## K3HSe2O8 (tripotassium hydrogen diselenate) [C2/m, no. 12]
DFT-r2SCAN results
magnetization M: 0.00 Bohr magnetons per atom

## BiIr2O6 (bismuth iridium oxide) [P-31m, no. 162]
DFT-r2SCAN results
maximum on-site magnetic moment: 0.55 μB
volume magnetization μ0M: 0.00 T
ferromagnetic stabilization energy relative to the lowest competing magnetic order: -24 meV per magnetic atom

## intermetallic Hf6FeAl2 [P-62m, no. 189]
DFT-r2SCAN results
maximum on-site magnetic moment: 1.27 μB
volume magnetization μ0M: 0.00 T
spin polarization ratio at the Fermi energy (absolute value): 0.00 %
ferromagnetic stabilization energy relative to the lowest competing magnetic order: -20 meV per magnetic atom

## La2VTe5 (lanthanum vanadium telluride) [P1, no. 1]
r2SCAN+rVV10 results
magnetization M: 0.00 Bohr magnetons per atom

## intermetallic ScTi4Co3Pd12(10-11) surface [R3m, no. 160]
DFT-r2SCAN results
γ_surf: 1.95 J m⁻²

## Ba2Sc2Te5 [Pnma]
DFT-r2SCAN results
crystal density: 5.47 g/cc
energy relative to competing phases: 86 meV atom⁻¹
cohesive energy: 4.28 eV atom⁻¹

## GaSn3S7 (gallium tin sulfide) [R-3, no. 148]
r2SCAN+rVV10 results
incompressibility: 38 GPa

## ScVMoO7 [P-1]
r2SCAN+rVV10 results
formation enthalpy: -2.72 eV atom⁻¹

## MgSiF6 (magnesium hexafluorosilicate) [R-3, no. 148]
diffusion Monte Carlo on cohesion (with LDA's fixed nodes) results
cohesive energy E_coh from diffusion quantum Monte Carlo: 5.07 eV atom⁻¹

## CrRu3Si2 (chromium ruthenium silicide) [P-3m1, no. 164]
DFT-r2SCAN results
magnetization M: 0.00 Bohr magnetons per atom

## intermetallic WRu3 [Pmma, no. 51]
DFT-r2SCAN results
volume: 14.1 A^3/atom

## CsLiMnS2 (cesium lithium manganese sulfide) [I-4m2, no. 119]
DFT-HSE06 results
maximum on-site magnetic moment: 4.26 μB
volume magnetization μ0M: 0.00 T
ferromagnetic stabilization energy relative to the lowest competing magnetic order: -80 meV per magnetic atom

## Cs2Cr3Se4 (cesium chromium selenide) [Cm, no. 8]
DFT-r2SCAN results
volume: 30.5 A^3/atom

## intermetallic Nb4V3Mn11(10-11) surface [P-3m1, no. 164]
DFT-PBEsol results
γ_surf: 3.27 J m⁻²

## HfRuB2 (hafnium ruthenium boride) [Pnma, no. 62]
r2SCAN with spin-orbit coupling results
E_inv (r2SCAN, negative for inverted bands): 0.31 eV

## intermetallic CeNi2(331) surface [Fd-3m, no. 227], ISPIN = 1
DFT-r2SCAN results
γ_surf: 1.45 J m⁻²